Simulation summary

## As2B5P2Sb (space group Imm2, No. 44)
DFT (r2SCAN) results
volume: 13.6 Å³ per atom

## Tl2Sn2S3 (space group C2/m)
PET-MAD-S 1.6 (machine-learned potential) results
shear modulus (Hill average): 13.84 GPa
Young's modulus (Hill average): 35.04 GPa
highest zone-centre vibration of the computed cell: 260.7 cm⁻¹
Poisson's ratio (Hill average): 0.266
longitudinal speed of sound in a polycrystal: 2.596 km/s
transverse speed of sound in a polycrystal: 1.467 km/s

## ordered CsYS1.5Te0.5 (space group P3m1, No. 156)
MACE-MPA-0 (machine-learned potential) results
energy of formation: -1.71 eV per atom

## Pb4SSe4Sr (space group Immm, No. 71)
hybrid DFT (HSE06) results
volume: 29.1 Å³ per atom